Q: What does r2SCAN give for the (100) surface of Ir2OsCo3 [Amm2] (slab: large)?
A: The DFT-r2SCAN H2O adsorption energy is -0.77 eV, the DFT-r2SCAN NH3 adsorption energy is -1.39 eV and the r2SCAN adsorption energy difference (H2O minus NH3) is 0.62 eV.

Q: What does r2SCAN give for the (001) surface of Ti2Re2Rh2AlSi2 [I4/mmm] (slab: large)?
A: The DFT-r2SCAN H2O adsorption energy is -0.79 eV.

Q: What does r2SCAN give for ReW [P21/m] (slab: large)?
A: The DFT-r2SCAN H2O adsorption energy is -0.78 eV, the DFT-r2SCAN NH3 adsorption energy is -1.22 eV and the r2SCAN adsorption energy difference (H2O minus NH3) is 0.44 eV.

Task: estimate the r2SCAN result for the (001) surface of Re2WBa2O12 [P-1].
Answer: DFT-r2SCAN H2O adsorption energy -0.71 eV

Task: estimate the r2SCAN result for the (0001) surface of Ni9Si2As [P-3m1] (slab: large).
Answer: DFT-r2SCAN H2O adsorption energy -0.46 eV, DFT-r2SCAN NH3 adsorption energy -1.00 eV and r2SCAN adsorption energy difference (H2O minus NH3) 0.54 eV

Task: estimate the r2SCAN result for the (0001) surface of Ir10Co8Mn2B [R-3m] (slab: large).
Answer: DFT-r2SCAN H2O adsorption energy -0.58 eV, DFT-r2SCAN NH3 adsorption energy -1.50 eV and r2SCAN adsorption energy difference (H2O minus NH3) 0.92 eV

Task: estimate the r2SCAN result for the (102) surface of CoSi3P4 [I-42m] (slab: large).
Answer: DFT-r2SCAN H2O adsorption energy -0.97 eV, DFT-r2SCAN NH3 adsorption energy -1.40 eV and r2SCAN adsorption energy difference (H2O minus NH3) 0.44 eV

Q: What does r2SCAN give for the (111) surface of Ni12Zn4B [Im-3m] (slab: large)?
A: The DFT-r2SCAN H2O adsorption energy is -0.51 eV, the DFT-r2SCAN NH3 adsorption energy is -1.25 eV and the r2SCAN adsorption energy difference (H2O minus NH3) is 0.74 eV.